According to HSE06 hybrid DFT, Ru2PtGa3 (space group P4/mmm) (remark: doubtful: it includes the strain energy of another functional's geometry) has a ΔHf of -0.61 eV/atom.

According to DFT-LDA, Cd2Sn2PSb3 (space group #5) (remark: doubtful: it includes the strain energy of another functional's geometry) has a ΔHf of 0.05 eV/atom.

According to r2SCAN meta-GGA, Fe3RhSi4 (space group #146) (remark: doubtful) has a ΔHf of -0.39 eV/atom.

At the DFT (PBEsol) level, Nb2CoIrNi8 (space group #115) shows a ΔHf of -0.22 eV/atom.